First-principles data

binary-encounter-Bethe (BEB) theory on G0W0 levels//ωB97X-D3(BJ) predicts that gaseous TiCl (name: titanium monochloride) (remark: not checked against measurements) has a total electron-impact ionization cross section at 50 eV of 8.63 Å², a total electron-impact ionization cross section at 70 eV of 8.74 Å², a total electron-impact ionization cross section at 100 eV of 8.28 Å², a total electron-impact ionization cross section at 200 eV of 6.42 Å², a total electron-impact ionization cross section at 500 eV of 3.73 Å² and a total electron-impact ionization cross section at 1000 eV of 2.26 Å².